Calculated properties

aluminum nitride, vacancy–B defect pair (Va_N–B_Al), charge 0, spin 1/2, about Cs symmetry, nucleus: Al with 4 N at 1.88 to 1.91 Å, 2.87 Å from the atom with the most spin, mean of 2 alike, the higher in isotropic coupling's size of 2 such by HSE (remark: the isotropic part lacks core polarization) -> smallest-magnitude principal value of the ²⁷Al hyperfine tensor 36.8 MHz, principal ²⁷Al hyperfine coupling of second-largest magnitude 36.9 MHz, ²⁷Al principal hyperfine constant A_ii (largest in magnitude) 43.1 MHz
alpha-alumina (R3̄c), Ga–C defect pair (Ga_Al–C_O), charge 0, spin 1, about C1 symmetry, nucleus: Al with 5 O at 1.85 to 1.99 Å and 1 C at 1.94 Å, 1.94 Å from the atom with the most spin by HSE (remark: the isotropic part lacks core polarization) -> smallest-magnitude principal value of the ²⁷Al hyperfine tensor 4.44 MHz, principal ²⁷Al hyperfine coupling of second-largest magnitude 5.11 MHz, ²⁷Al principal hyperfine constant A_ii (largest in magnitude) 17.3 MHz